Simulation summary

According to vdW-DF-cx, the (11-20) CdPb2STe2 surface [P-3m1] (film thickness 13.0 Å) (remark: doubtful: the cells may differ in a second way, such as a distortion that only some of them made, so their differences needn't come from the stated change) has an electron affinity χ of 3.94 eV. According to PET-OMat-S (machine-learned potential), BiIn2LaSe4 [P2/m] has a bulk modulus B0 of 34 GPa. At the PBEsol+SOC level, CoRuMnV [F-43m] shows a density of electronic states g(E) within roughly 0.2 eV on either side of the Fermi level of 0.632 states/eV per atom, a highest spin magnetic moment among all atomic sites of 3.164 μ_B and a largest single-atom μ_orb (magnitude) of 0.049 μ_B. At the r2SCAN+rVV10 level, arsenic replacing germanium in Rh6HfGe3P [P-6m2] (1 out of 9) shows a density of electronic states g(E) within roughly 0.4 eV on either side of the Fermi level of 0.454 states/eV per atom. According to HISS, a neutral Fe-on-Ga antisite in ScFe4Ga4Al4 [I4/mmm] (26-atom cell) has a density of electronic states g(E) within roughly 0.4 eV on either side of the Fermi level of 0.260 states/eV per atom, a degree of spin polarisation around EF of -20.12 %, a total spin moment ms of the cell of 22.29 μ_B and a highest spin magnetic moment among all atomic sites of 3.089 μ_B. At the DFT-PBEsol level, the neutral gallium vacancy (site 1 of 5) in Al3Ga5P5As3 [P1] (supercell of 32 atoms) (remark: doubtful: the moment doesn't fit the electron count, so bands are partly filled on this k-mesh) shows a total spin moment ms of the cell of 0.556 μ_B and a highest spin magnetic moment among all atomic sites of 0.093 μ_B. According to DFT-HSE06, chlorine replacing fluorine (site 1 of 5) in TiZr2NaF11 [C2/m] (1 out of 22) has a computed largest energy gap near the Fermi level of 4.573 eV, a computed E_LUMO − E_HOMO of 1.151 eV, a total spin moment ms of the cell of 4 μ_B and a highest spin magnetic moment among all atomic sites of 1.686 μ_B. At the DFT-PBEsol level, the (010) surface of WAlO4 [P21/c] (4.5 Å film) shows a γ_surf of 1.06 J m⁻². At the DFT-r2SCAN level, Fe2YLaCGe2 [Cm] shows a cell volume per atom of 17.2 Å³/atom. At the HSE06+D3(BJ) level, Mo4SSe6Te [P3m1] shows a computed largest energy gap near the Fermi level of 0.605 eV and a computed E_LUMO − E_HOMO of 0.605 eV. At the DFT-HSE06 level, neutral yttrium on the tin site in SnY4PTe2 [P2/m] (32-atom supercell, referenced to the pure elements) (remark: doubtful: it includes the strain energy of another functional's geometry) shows a defect formation enthalpy ΔHf of 4.70 eV. At the DFT-PBEsol level, HfRuCo4 [F-43m] shows a computed bandgap of 0.00 eV. According to DFT-r2SCAN, neutral hydrogen in an interstitial position in In3Pd12Sb [P4/mmm] (supercell of 32 atoms) has a maximum host-atom displacement of 0.060 Å. According to DFT-r2SCAN, bismuth replacing lead (site 1 of 3) in Pb6Se5Te [P-3m1] (1 out of 18) has a unit cell dimension a of 4.393 Å, a c of 21.78 Å, a ⟨dNN⟩ (dopant site, 6-fold coordination) of 2.996 Å and a relative change in volume per atom of -0.101 %. At the DFT-r2SCAN level, AuMg2Sr [Cmcm] shows a heat of formation of -0.51 eV/atom. According to DFT (LDA), Zn2HgSeTe2 [I-4m2] has a computed E_LUMO − E_HOMO of 0.153 eV. According to DFT-HSE06, nitrogen replacing carbon (site 2 of 2) in Hf5C3Sn2 [C2/m] (1 out of 9) (remark: doubtful) has an energy of substitution of -1.17 eV. At the DFT-r2SCAN level, zirconium replacing tantalum in Ta2Zn3O8 [C2/c] (1 out of 4) shows a unit cell dimension a of 8.916 Å, a length of lattice vector b of 8.451 Å, a c of 9.594 Å, a ⟨dNN⟩ (dopant site, 6-fold coordination) of 2.101 Å and a relative change in volume per atom of 1.420 %. At the DFT-r2SCAN level, vanadium replacing tantalum (site 1 of 4) in WTa15 [Pm-3m] (1 out of 30) shows an energy of substitution of 0.33 eV. According to DFT (LDA), neutral nickel on the indium site in InNiZrLi [F-43m] (32-atom supercell, referenced to the pure elements) (remark: doubtful: it includes the strain energy of another functional's geometry) has a defect formation enthalpy ΔHf of 3.05 eV. At the MS1 level, Ni6PtPd3 [Pm] shows a computed bandgap of 0.00 eV. At the DFT-PBEsol level, Fe4Nb5Si4 [I4/m] shows a density of electronic states g(E) within roughly 0.4 eV on either side of the Fermi level of 0.686 states/eV per atom. At the DFT-HSE06 level, the (100) GaIn2P2As surface [I-4m2] (film thickness 8.2 Å) shows a computed bandgap of 1.68 eV. According to PET-OMat-S (machine-learned potential), Au2ZrHf [P4mm] has a cell volume per atom of 19.8 Å³/atom.